At the DD-PBE0 on HSE06 geometries level, Mg on the Al site complexed with Mg on the Al site in wurtzite AlN (charge 0, spin 1, about Cs symmetry, nucleus: Mg with 4 N at 1.99 to 2.19 Å, part of the defect, 2.19 Å from the atom with the most spin) shows a quadrupole coupling eQVzz/h of ²⁵Mg of 20.5 MHz and a net spin on the atom (in its Voronoi cell) of 0.024 electrons. At the LAK on r2SCAN geometries level, a Zn atom (bonded to 4 O; 3.30 Å from the defect) at an O vacancy (charge +2; the missing O was bonded to 1 In and 2 Ga; nearest metals In at 2.2 Å, Ga at 2.4 Å, Ga at 2.8 Å, Ga at 2.9 Å and Zn at 3.0 Å) in amorphous 1:3:2 indium-gallium-zinc oxide (remark: such values missed their lab check; a learned potential made the glass) shows a quadrupole coupling C_Q of ⁶⁷Zn of 27.2 MHz. According to r2SCAN on HSE06 geometries, As on Si's site next to vanadium (V, which isn't a vacancy) on Si's site in 4H-SiC (P63mc) (4H polytype, charge +1, spin 1/2, on the hexagonal site of Si and the quasi-cubic site of Si, about Cs symmetry, nucleus: C with 2 Si at 1.90 Å, 1 As at 1.91 Å and 1 V at 2.02 Å, 2.02 Å from the atom with the most spin) has a net spin on the atom (in its Voronoi cell) of -0.002 electrons. According to rev-vdW-DF2, Ru(CH3C(O)CHC(CH2)O) on the Al/Ru-terminated RuAl(110) surface has a shortest bond from adsorbate Ru to surface Ru of 2.31 Å, a shortest bond from adsorbate Ru to surface Al of 2.43 Å, a shortest bond from adsorbate C to surface Ru of 2.17 Å, a shortest bond from adsorbate O to surface Al of 1.91 Å, a shortest bond from adsorbate O to surface Ru of 2.24 Å and a longest C-C bond length within the adsorbate of 1.50 Å. At the r2SCAN meta-GGA level, Y on the Si site in RuSi (Pm-3m, no. 221) (remark: not checked against measurements) shows a solution energy (against bulk Y and bulk Si) of 0.85 eV. According to harmonic transition-state theory on optB88-vdW//rev-vdW-DF2, hfac* + HCOOH* → Hhfac* + HCOO* on Ir(100) (Hhfac: hexafluoroacetylacetone (enol), hfac: hexafluoroacetylacetonate) (remark: the same calculation in rev-vdW-DF2 missed its lab check on barriers) has a log10 of the forward rate constant in s⁻¹ (200 °C, per site at unit coverages) of 11.6, a log10 of the forward rate constant in s⁻¹ (300 °C, per site at unit coverages) of 11.7, a log10 of the forward rate constant in s⁻¹ (400 °C, per site at unit coverages) of 11.7 and a log10 of the backward rate constant in s⁻¹ (300 °C, per site at unit coverages) of 7.3. At the r2SCAN ΔSCF on r2SCAN+rVV10 geometries level, a surface N atom (bonded to 2 Si, and to Al of the adsorbate; 0.2 Å below the adsorbate-free surface's top heavy atom; N-Si 1.65 to 1.72 Å, N-adsorbate Al 2.21 Å) beside the adsorbed product of the step AlMe2(OiPr) → AlMe(OiPr)* + Me* on clean β-Si3N4(0001) slab (coverage = 0.67/nm2) (remark: its lab check passed, but had no case like this; the surface is metastable, as it has a lower form; the product may have lower forms) shows a core-level N 1s binding energy (from the vacuum level of the adsorbate-free surface, calibrated to one measured line) of 402.77 eV, a core-level N 1s binding-energy shift (relative to the substrate's own line) of 0.13 eV, an initial-state part of the N 1s shift (relative to the substrate's own line) of 0.37 eV and a final-state (screening) part of the N 1s shift (relative to the substrate's own line) of -0.24 eV. At the r2SCAN meta-GGA level, interstitial F in low quartz (SiO2) (μ_tot(q = +1) = 0 μB, μ_tot(q = 0) = 1 μB, q = 0 in a metastable atomic configuration) (remark: the same atoms are lower as another defect; such barriers missed their lab check, and real ones can be far lower) shows a classical capture barrier from the configuration-coordinate curves (hole capture at charge 0) of 0.49 eV. At the HSE06 on r2SCAN geometries level, heavily doped Ge (Fd-3m) with Ti substituting for 1.56% of the host atoms (6.8×10²⁰ cm⁻³) (periodically doped with neutral impurities, r2SCAN cell parameters from before doping, excluding SOC, CB edge read at the L point) (remark: not checked against measurements) shows a mean energy of the lowest Ti d level in the conduction band (above the valence band edge) of 1.21 eV, a bottom of the lowest Ti d level in the conduction band (above the valence band edge) of 1.18 eV, a top of the lowest Ti d level in the conduction band (above the valence band edge) of 1.31 eV, a filling of the lowest Ti d level in the conduction band of 0.0 % and a share on Ti of the lowest Ti d level in the conduction band of 56 %. According to DFT-LDA, Mg,W-codoped polar orthorhombic ZrO2 (Pca2₁) with 6.25% Mg and 6.25% W on the cation sites (stress-free, single Zr28Mg2W2O64 special quasirandom structure, collective polarization reversal through the Pbcm intermediate with oxygen crossing the cation planes) (remark: not checked against measurements) has a switching barrier of 118.5 meV per formula unit, an energy of the reversed state relative to the start, with the dopants left in place of 1.7 meV per formula unit and a spontaneous polarization (half the charge switched along c) of 67.8 μC/cm². According to r2SCAN ΔSCF on r2SCAN+rVV10 geometries, a surface Ti atom (bonded to 6 Si, and to O, Cl and Mo of the adsorbate; 0.1 Å above the adsorbate-free surface's top heavy atom) beside reacted MoOCl4 (split into Cl2Mo (on Si and Ti), O (on Si and Ti) and 2 × Cl (on Ti)) on bare, unpassivated (001) surface of the C54 polymorph of TiSi2 (coverage = 0.64/nm2) (remark: its lab check passed, but had no case like this; the thin slab distorts; the surface is metastable, as it has a lower form; other products may be lower) has a core-level Ti 2p3/2 binding-energy shift (relative to the substrate's own line) of 0.77 eV, an initial-state part of the Ti 2p3/2 shift (relative to the substrate's own line) of 1.05 eV and a final-state (screening) part of the Ti 2p3/2 shift (relative to the substrate's own line) of -0.28 eV. At the r2SCAN+rVV10 level, the band of the bend of CH bonded to two C, Pt and Ru (mixed with the C-C stretch of CH bonded to two C, Pt and Ru; the 5th highest in wavenumber of 8 such; 2 modes per cell) at the reacting site after the step Pt(MeCp)Me3 → C9H15Pt* + H* (Pt(MeCp)Me3 dissociates at a C-H bond of the ring's methyl) on bare (0001)-oriented Ru (A_cell = 1.0 nm²) (remark: such values missed their lab check in r2SCAN+rVV10; the product may have lower forms) shows a harmonic wavenumber (intensity-weighted mean) of 1021 cm-1. At the DD-r2SCAN level, interstitial H in fluorite CaF2 (total magnetization (μB): 0 for q = +1, 1 for q = 0) (remark: one charge is never the lowest (negative U)) shows a mass-weighted displacement ΔQ between the charge states (+1/0) of 4.53 amu^½ Å and a largest displacement of an atom between the charge states (+1/0) of 1.92 Å. According to HSE06 hybrid DFT, Zn on the In site complexed with Ti on the In site in bixbyite In2O3 (Ia-3, no. 206) (charge +1, spin 1/2, on the In site with 6 O at a mean 2.19 Å and the In site with 6 O at a mean 2.19 Å, about C1 symmetry, nucleus: Ti with 6 O at 1.88 to 2.16 Å, part of the defect, 5.7 Å from the atom with the most spin) (remark: not checked against measurements; a lower, rearranged state exists) has a quadrupole coupling eQVzz/h of ⁴⁷Ti of -23.4 MHz and a field-gradient asymmetry η of 0.43. At the RPBE//r2SCAN+rVV10 level, the (100) surface of Si0.5Ge0.5, reconstructed p(2×2) with buckled dimers and initially bare, after adsorbing 19.6 O per square nanometre (A = 1.23 nm² per surface cell) (remark: a rebuilt layer, which a real surface needn't reach; one random arrangement of the alloy; r2SCAN+rVV10 missed its lab check on level shifts) shows a shift of the vacuum level from the unmodified surface (against the potential deep in the slab) of -0.07 eV. At the optB86b-vdW on r2SCAN geometries level, Nb solute in Ni2Al3 (P-3m1, no. 164) (chemical potentials bounded by the elemental phases or spontaneous vacancy formation, competing compounds not considered) (remark: the same calculation in r2SCAN missed its lab check; may not be converged with the cell's size; this route is in doubt) shows an equilibrium activation energy of diffusion by Ni vacancies, from its most stable site (Ni-rich) of 5.88 eV and an equilibrium activation energy of diffusion by Ni vacancies, from its most stable site (Al-rich) of 1.76 eV. According to harmonic transition-state theory on RPBE//rev-vdW-DF2, the reaction RhCp(CO)2* → Rh(cyclo[CCHCHCHCH])(CO)2* + H* on Rh(211) precovered with 7.9 NH per nm² (1.78 nm² cell) (remark: an adsorbate's ring lies on the surface, and has nearly left its metal; the barrier may be too low, as DFT didn't follow the whole path; DFT didn't follow the whole path; the saddle is mainly another motion than the bond's breaking; may be too fast, as any rise to the separated fragments isn't counted) has a log10 of the forward rate constant in s⁻¹ (200 °C) of 6.7, a log10 of the forward rate constant in s⁻¹ (300 °C) of 7.7 and a log10 of the forward rate constant in s⁻¹ (400 °C) of 8.4. According to HISS, interstitial H complexed with Zn on the Ga site in β-Ga2O3 (at the Ga site with 4 O neighbors (average distance 1.84 Å), spin moment 1 μB in the +1 charge state and 0 μB in the 0 charge state) (remark: the host also self-traps holes; such barriers missed their lab check, and real ones can be far lower) has a classical capture barrier from the configuration-coordinate curves (hole capture at charge 0) of 0.00 eV and a Marcus capture barrier (hole capture at charge 0) of 0.01 eV. At the transition-state theory on r2SCAN+rVV10 level, the etch step (*Ge)3Ge(NH2) + H2O(g) → (*Ge)2Ge(NH2)(OH) + *GeH (H2O breaking the Ge-Ge back bond) on Ge(111), with one H on each top Ge atom (1.25 nm² cell) (remark: this method missed its lab check on barriers) shows a log10 of the rate of crossing the barrier in s⁻¹ (from the gas at 1 Torr, per free site, 25 °C) of -26.6, a log10 of the rate of crossing the barrier in s⁻¹ (from the gas at 1 Torr, per free site, 250 °C) of -14.4, a log10 of the rate of crossing the barrier in s⁻¹ (from the gas at 1 Torr, per free site, 600 °C) of -7.8, a log10 of the rate constant of crossing the barrier in s⁻¹ (from the adsorbed state, 25 °C) of -22.6, a log10 of the rate constant of crossing the barrier in s⁻¹ (from the adsorbed state, 250 °C) of -8.5 and a log10 of the rate constant of crossing the barrier in s⁻¹ (from the adsorbed state, 600 °C) of -1.0. According to r2SCAN+rVV10, an isolated slab with 6 metal-atom layers built from bulk antipolar Pbca ZrO2 in the (001) orientation (indexed to lattice parameters 10.1, 5.3 and 5.1 Å, clean slab, each 53 Å² surface cell containing 1 O vacancy and 1 Sr on outermost-layer Zr sites) (remark: not checked against measurements; the k-mesh can miss a band edge) has an ionisation energy (face near the dopants) of 6.37 eV, an ionisation energy (far face) of 6.97 eV, an electron affinity (face near the dopants) of 2.50 eV, an electron affinity (far face) of 3.10 eV and a calculated band gap (counting any surface states) of 3.87 eV. According to HSE06 hybrid DFT, substitutional Fe on an In site near the amorphous HfO2/amorphous In2O3 interface (d_int = 3.0 Å (in a-In2O3, from interface #1)) (remark: one site in one model; one charge is only metastable; the glass itself may hold the carrier; includes a wider rearrangement of the stack; involves a charge at which the stack's own anions bond to each other) has a transition level above valence band of amorphous In2O3 (+4/+3) of -0.40 eV. At the HSE06 on r2SCAN geometries level, an O atom (bonded to 3 Ga and 1 Zn; 3.01 Å from the defect) at interstitial H (charge +1; as a hydroxyl; nearest metals Ga at 2.4 Å, Zn at 2.7 Å, Ga at 2.8 Å, Zn at 2.8 Å and Ga at 3.4 Å) in a-GaZnO (Ga:Zn = 1:1) (remark: such values missed their lab check; a learned potential made the glass) shows a quadrupole coupling C_Q of ¹⁷O of -3.82 MHz. At the r2SCAN+rVV10 level, the non-polar Pbcn phase of HfO2 with 6.25% of the cations replaced by Y and 3.12% by W (cell and ions relaxed to zero stress, single Hf29Y2WO64 SQS cell) (remark: not checked against measurements) shows a shortest edge of the pseudocubic cell of 4.921 Å, a middle edge of the pseudocubic cell of 5.214 Å and a longest edge of the pseudocubic cell of 5.722 Å. According to vdW-DF2, H2 on clean Ni(111) (molecular adsorption, coverage 1.20 nm⁻²) (remark: the same calculation in r2SCAN+rVV10 missed its lab check; partly dissociated, with a bond stretched by over 18%; at best metastable, as a reacted form is lower in r2SCAN+rVV10) has an adsorption energy (negative if bound) of 0.04 eV.